DFT results

| Compound | System | Functional | Remark | Result |
|---|---|---|---|---|
| underdense amorphous InGaZnO<sub>4</sub> of density 5.24 g/cm³ | Ga atom (bonded to 4 O at 1.82 to 1.87 Å) (the higher in coupling of 2 such), pristine, quenched model 6 | r2SCAN with semicore states | such values missed their lab check; a learned potential made the glass | ⁷¹Ga quadrupole coupling constant (C_Q) 17.3 MHz |
| amorphous multicomponent oxide with In, Ga and Zn cations in a mole ratio of 1:4:1 | Ga atom (bonded to 5 O; 3.45 Å from the defect) at interstitial H (charge -1; as a hydroxyl; nearest metals Ga at 2.4 Å, Ga at 2.5 Å, Ga at 2.9 Å, In at 3.1 Å and Ga at 3.3 Å) | HSE06 on r2SCAN geometries | such values missed their lab check; a learned potential made the glass; metals trap two of the electrons, and in HSE06 such forms are almost never as stable as charge +1 | ⁷¹Ga quadrupole coupling constant (C_Q) -20.5 MHz |
| amorphous multicomponent oxide with In, Ga and Zn cations in a mole ratio of 2:2:1 | Ga atom (bonded to 4 O at 1.80 to 1.90 Å), pristine, quenched model 3 | r2SCAN with semicore states | such values missed their lab check; a learned potential made the glass | ⁷¹Ga quadrupole coupling constant (C_Q) -23.0 MHz |
| amorphous multicomponent oxide with In, Ga and Zn cations in a mole ratio of 1:3:2 | Ga atom (bonded to 5 O; 3.93 Å from the defect) at an O vacancy holding one H (charge +1; as H on metal; the missing O was bonded to 2 In, 1 Ga and 1 Zn; nearest metals Ga at 1.7 Å, In at 2.1 Å, In at 2.6 Å, Zn at 2.6 Å and Ga at 3.7 Å) | LAK on r2SCAN geometries | such values missed their lab check; a learned potential made the glass | ⁷¹Ga quadrupole coupling constant (C_Q) -14.1 MHz |
| gallium zinc oxide (amorphous, 2 Ga per 1 Zn) | Ga atom (bonded to 4 O; 2.36 Å from the defect) at interstitial H (charge +1; as a hydroxyl; nearest metals Zn at 2.3 Å, Ga at 2.4 Å, Zn at 2.6 Å, Zn at 2.8 Å and Ga at 3.1 Å) | LAK on r2SCAN geometries | such values missed their lab check; a learned potential made the glass | ⁷¹Ga quadrupole coupling constant (C_Q) 17.0 MHz |
| amorphous In-Ga oxide (In:Ga = 1:5) | Ga atom (bonded to 4 O and 1 H; to 5 O without the defect; 2.09 Å from the defect) at an O vacancy holding one H (charge +1; as H on metal; the missing O was bonded to 3 Ga; nearest metals Ga at 1.8 Å, Ga at 2.2 Å, Ga at 2.3 Å, Ga at 2.8 Å and Ga at 3.4 Å) | HSE06 on r2SCAN geometries | such values missed their lab check; a learned potential made the glass | ⁷¹Ga quadrupole coupling constant (C_Q) -23.5 MHz |
| amorphous multicomponent oxide with In, Ga and Zn cations in a mole ratio of 5:1:3 | Ga atom (bonded to 4 O; 2.36 Å from the defect) at interstitial H (charge -1; as a hydroxyl; nearest metals Ga at 2.4 Å, Ga at 2.5 Å, In at 2.6 Å, Zn at 3.0 Å and In at 3.1 Å) | LAK on r2SCAN geometries | such values missed their lab check; a learned potential made the glass; it may ionize in a larger cell; metals trap two of the electrons, and in HSE06 such forms are almost never as stable as charge +1; includes a lasting rearrangement of the glass | ⁷¹Ga quadrupole coupling constant (C_Q) 19.1 MHz |
| amorphous Ga2O3 | Ga atom (bonded to 4 O at 1.85 to 1.91 Å), defect-free, quenched sample 4 | HSE06 on r2SCAN geometries | such values missed their lab check; a learned potential made the glass | ⁷¹Ga quadrupole coupling constant (C_Q) -9.7 MHz |
| amorphous multicomponent oxide with In, Ga and Zn cations in a mole ratio of 1:3:6 | Ga atom (bonded to 4 O at 1.79 to 1.87 Å), pristine, quenched model 2 | r2SCAN with semicore states | such values missed their lab check; a learned potential made the glass | ⁷¹Ga quadrupole coupling constant (C_Q) -19.1 MHz |
| gallium zinc oxide (amorphous, 1 Ga per 2 Zn) | Ga atom (bonded to 4 O; 3.90 Å from the defect) at interstitial H (charge -1; as H on metal; nearest metals Zn at 1.6 Å, Zn at 1.8 Å, Zn at 2.8 Å, Zn at 3.2 Å and Ga at 3.3 Å) | LAK on r2SCAN geometries | such values missed their lab check; a learned potential made the glass; usually not the lowest form at this charge; includes a lasting rearrangement of the glass; the sign means little, as η is near 1 | ⁷¹Ga quadrupole coupling constant (C_Q) 15.2 MHz |
| amorphous multicomponent oxide with In, Ga and Zn cations in a mole ratio of 1:1:4 | Ga atom (bonded to 4 O; 2.66 Å from the defect) at interstitial H (charge -1; as a hydroxyl; nearest metals Zn at 2.4 Å, Zn at 2.6 Å, Zn at 2.6 Å, Ga at 2.7 Å and In at 2.7 Å) | HSE06 on r2SCAN geometries | such values missed their lab check; a learned potential made the glass; the structure isn't a minimum in HSE06; it may ionize in a larger cell; metals trap two of the electrons, and in HSE06 such forms are almost never as stable as charge +1; the sign means little, as η is near 1 | ⁷¹Ga quadrupole coupling constant (C_Q) -11.4 MHz |
| amorphous multicomponent oxide with In, Ga and Zn cations in a mole ratio of 4:1:1 | Ga atom (bonded to 4 O at 1.82 to 1.93 Å), pristine, quenched model 3 | r2SCAN with semicore states | such values missed their lab check; a learned potential made the glass | ⁷¹Ga quadrupole coupling constant (C_Q) 22.6 MHz |
| amorphous multicomponent oxide with In, Ga and Zn cations in a mole ratio of 2:1:1 | Ga atom (bonded to 5 O; 3.65 Å from the defect) at interstitial H (charge +1; as a hydroxyl; nearest metals Ga at 2.5 Å, Zn at 2.6 Å, In at 2.7 Å, Zn at 2.8 Å and In at 3.0 Å) | LAK on r2SCAN geometries | such values missed their lab check; a learned potential made the glass; includes a lasting rearrangement of the glass | ⁷¹Ga quadrupole coupling constant (C_Q) 20.9 MHz |
| amorphous multicomponent oxide with In, Ga and Zn cations in a mole ratio of 3:2:1 | Ga atom (bonded to 5 O; to 4 O without the defect; 3.54 Å from the defect) at an O vacancy (charge +2; the missing O was bonded to 2 In and 2 Ga; nearest metals In at 2.2 Å, Ga at 2.2 Å, Ga at 2.3 Å, In at 2.4 Å and In at 3.0 Å) | r2SCAN meta-GGA | such values missed their lab check; a learned potential made the glass; includes a lasting rearrangement of the glass | ⁷¹Ga quadrupole coupling constant (C_Q) -20.8 MHz; EFG asymmetry parameter η 0.26 |
| indium gallium oxide (amorphous, 1 In per 1 Ga) | Ga atom (bonded to 5 O at 1.83 to 2.22 Å), pristine, quenched model 2 | r2SCAN meta-GGA | such values missed their lab check; a learned potential made the glass | ⁷¹Ga quadrupole coupling constant (C_Q) 15.1 MHz; EFG asymmetry parameter η 0.78 |
| indium gallium oxide (amorphous, 1 In per 2 Ga) | Ga atom (bonded to 5 O; to 6 O without the defect; 2.46 Å from the defect) at an O vacancy (charge +2; the missing O was bonded to 2 In and 2 Ga; nearest metals In at 2.1 Å, Ga at 2.4 Å, Ga at 2.5 Å, In at 2.5 Å and Ga at 3.6 Å) | r2SCAN meta-GGA | such values missed their lab check; a learned potential made the glass | ⁷¹Ga quadrupole coupling constant (C_Q) 23.4 MHz; EFG asymmetry parameter η 0.39 |